formula, case, functional, remark, BE(Pd 3d5/2) relative to the Fermi edge with single-line experimental calibration [eV], Pd 3d5/2 chemical shift referenced to the substrate's own Pd 3d5/2 line [eV]
uncovered (111) face of palladium, "surface Pd atom (bonded to 9 Pd, and to F of the adsorbate; level with the adsorbate-free surface's top heavy atom; one of 6 alike) beside reacted F2 (split into 2 × F (on Pd)), coverage 0.95 per nm²", PBEsol ΔSCF on r2SCAN+rVV10 geometries, "its lab check passed, but had no case like this; other products may be lower", 334.78, -0.30